Computed values

According to HSE06, MgLaAg2Cu2 (P-3m1) (on the lattice of MgLaAg2Zn2) has a density of electronic states g(E) within roughly 0.2 eV on either side of the Fermi level of 0.331 states/eV per atom.
At the OFR2 level, SrAgSn (Imm2) (remark: doubtful: it includes the strain energy of another functional's geometry) shows an E_f of -0.56 eV atom⁻¹.
At the r²SCANh level, CaTiIrIn (F-43m) shows a calculated VBM–CBM gap of 1.32 eV.
According to HSE06, AgTi4SnC2 (P-6m2) (constrained to the MgTi4SnC2 lattice) has a calculated VBM–CBM gap of 0.00 eV.
At the RPA@r²SCAN level, V2PdGa (P4/mmm) shows an E_f of -0.33 eV atom⁻¹.
At the r²SCAN level, ZrZnCoAl (F-43m) shows a ρ_calc of 6.846 g/cm³, an average nearest-neighbor distance ⟨d_NN⟩ of 2.673 angstrom, a cell parameter a of 6.174 angstrom and a mean distance between the zinc site and the 8 closest atoms of 2.673 angstrom.
According to PBEsol, Nb2TaMo2 (I4/mmm) has an elastic stiffness c33 of 337.0 GPa, an elastic stiffness c44 of 69.46 GPa, a free-carrier plasma energy averaged over all directions of 7.785 eV, an ab-plane unscreened plasma frequency of 8.091 eV, an intraband plasma energy for polarisation parallel to the c axis of 7.134 eV and a direction-averaged ρλ of 6.135 10⁻¹⁶ Ω m².
According to r²SCAN+D3(BJ), Na2ScGaS4 (I-4) has a mean atomic volume of 24.0 A^3/atom.